An isolated sheet of HfZrSeSO$_4$ was studied in DFT-LDA, where its formation energy equals -2.6 eV atom⁻¹.
Within MACE-MPA-0 (machine-learned potential), monoclinic Hg$_4$S$_2$TeSe (Pm, no. 6) is found to have a formation energy of -0.1 eV atom⁻¹.
Within DFT (PBE), orthorhombic Sn$_2$GeSi (Pmm2, no. 25) is found to have a formation energy of 0.1 eV atom⁻¹.
Within PET-MAD-S 1.6 (machine-learned potential), triclinic Al$_2$InGa$_3$As$_2$N$_4$ (P1, no. 1) is found to have a formation energy of -0.6 eV atom⁻¹.